Computed values

When an O atom (neighbours Ga at 1.87 Å (which has 4 O), Ga at 1.90 Å (4 O), In at 2.13 Å (5 O); 2.42 Å from the defect) at an O vacancy (charge +2; the missing O was bonded to 3 In and 1 Ga; nearest metals In at 2.2 Å, Ga at 2.4 Å, In at 2.4 Å, In at 2.6 Å and Ga at 3.4 Å) in amorphous-phase InGaZnO4 is calculated with HSE06 ΔSCF on r²SCAN geometries (remark: not checked against measurements; a learned potential made the glass; without the cell's charged background, about 0.2 eV higher per unit of positive charge), the O 1s chemical shift in binding energy, referenced to the average of all O sites in the defect-free film is 1.20 eV.
We ran LAK ΔSCF on r²SCAN geometries on an O atom (neighbours Ga at 1.93 Å (which has 4 O), In at 2.08 Å (5 O), In at 2.22 Å (6 O), In at 2.32 Å (6 O); 2.05 Å from the defect) at an O vacancy (charge +2; the missing O was bonded to 4 In; nearest metals In at 2.1 Å, In at 2.2 Å, In at 2.5 Å, In at 2.7 Å and Ga at 3.7 Å) in In-Ga-O in the amorphous phase (In:Ga at. ratio 1:1) (remark: not checked against measurements; a learned potential made the glass; without the cell's charged background, about 0.2 eV higher per unit of positive charge) and found that its O 1s chemical shift in binding energy, referenced to the average of all O sites in the defect-free film is 0.52 eV.